A-type lutetium sesquioxide was studied in HSEsol, where its calculated band gap equals 5.5 eV. Measurements on Lu2O3 (cubic, Ia-3) find a band gap of 5.8 eV. Within PBEsol, a NbTaO<sub>5</sub>(010) slab [Cm] (d<sub>slab</sub> = 9.6 Å) is found to have a calculated band gap of 1.9 eV. Within HSE06@PBE, a SnHfO<sub>4</sub>(100) slab [Cmmm] (d<sub>slab</sub> = 13.7 Å) is found to have a calculated band gap of 3.0 eV. Within HSE06+D3(BJ), In6P4SbAs [C2] is found to have a calculated band gap of 0.7 eV.